First-principles data

BaCaPb (P63/mmc) by HSE06 -> calculated band gap 0.00 eV
LuPaRh2 (P21/m) by r2SCAN -> magnetic moment 0.00 μB per atom
Rb2PbMgF6 (Fm-3m) by HSE06 -> calculated band gap 6.57 eV
SiNCl (Pca2_1) by HSE06 -> calculated least direct gap 6.88 eV
BaBe2N2 (I4/mcm) by an optimally tuned hybrid (PBE-based) -> tuned share of exact exchange at short range 20.7 %, spread of the Wannier function that it's tuned on 2.50 Å²
Ta2CoB5 (Cmcm) by r2SCAN -> volume 8.8 Å³ per atom
HgZn2Cl6 (C222) by r²SCAN+rVV10 -> magnetic moment 0.00 μB per atom
TiVAs (I4/mmm) by r2SCAN -> density 6.48 g/cm³, energy above competing phases 15 meV/atom, cohesive energy 4.94 eV/atom, states at Fermi level 0.68 per eV per atom
CoMn2O6 (P4_2/mnm) by r2SCAN -> largest altermagnetic splitting 0.34 eV, mean altermagnetic splitting 0.058 eV, lead of the best altermagnetic order over the best other 7.4 meV per magnetic atom
YRhPtSi (Cmcm) by r2SCAN -> density 9.59 g/cm³, energy above competing phases -82 meV/atom, cohesive energy 6.28 eV/atom, states at Fermi level 0.30 per eV per atom
TbTa2B6 (P6/mmm) by PBE -> volume 10.0 Å³ per atom
K3AlZrBr10 (P1) by r2SCAN -> formation energy -1.72 eV per atom
MgZrN2 (I4_1/amd) by diffusion Monte Carlo on cohesion (with LDA's fixed nodes) -> cohesive energy by diffusion Monte Carlo 5.88 eV per atom
LiRhSe2 (P-3m1) by PBEsol, harmonic -> lowest optical phonon at Γ (negative if imaginary) by PBEsol 182 cm⁻¹, highest phonon at Γ without the LO shift by PBEsol 306 cm⁻¹, lowest phonon among the waves that double the cell (negative if imaginary) by PBEsol 42 cm⁻¹, most imaginary phonon (negative, or 0 if there is none) by PBEsol 0 cm⁻¹, top of the phonon spectrum by PBEsol 354 cm⁻¹, mean phonon frequency by PBEsol 193 cm⁻¹
CsNaPbTe2 (I-4m2) by HSE06 -> calculated band gap 0.92 eV
NbF4 (I4/mmm), compare: mixture by BEEF-vdW against the same mixture -> energy in BEEF-vdW above the mixture of its competing phases 33 meV per atom